compound, case, functional, remark, result
interstitial O close to the interface of Al2O3 on the Ga-terminated (001) surface of GaAs, "0.5 Å into the GaAs from interface 2, the lower cation-terminated (001) face of GaAs against Al2O3, bonded to 1 As + 1 Ga at charge 0, bonded to 1 Al + 2 Ga at charge -2", HSE06 hybrid DFT, one site in one model; one charge is only metastable; its depth differs with its charge; this method missed its lab check, "trap energy ET − EV for the 0/-1 transition, with respect to the GaAs valence band 1.79 eV; trap depth below the GaAs conduction band edge, 0/-1 transition -0.54 eV; defect level (0/-1) above EV of a-Al2O3 4.55 eV; E_CBM(a-Al2O3) − ε(0/-1) 0.88 eV"
interstitial hydrogen close to the interface between pseudomorphic In0.5Ga0.5P and GaAs(001), "5.3 Å into the In0.5Ga0.5P from interface 1, bonded to 1 P at charge +1, bonded to 1 Ga at charge -1", TASK, one site in one model; its depth differs with its charge; the same calculation in HSE06 missed its lab check, "trap energy ET − EV for the +1/-1 transition, with respect to the GaAs valence band 0.79 eV"
an As vacancy near the interface of HfO2 on Ga-terminated GaAs(001), "4.7 Å into the GaAs from interface 1, the upper cation-terminated (001) face of GaAs against HfO2, at a site bonded to 4 Ga", r2SCAN meta-GGA, one site in one model; one charge is only metastable; the same calculation in HSE06 missed its lab check, "trap energy ET − EV for the +3/+2 transition, with respect to the GaAs valence band -0.26 eV; trap energy ET − EV for the +3/+1 transition, with respect to the GaAs valence band -0.38 eV; trap energy ET − EV for the +2/+1 transition, with respect to the GaAs valence band -0.50 eV"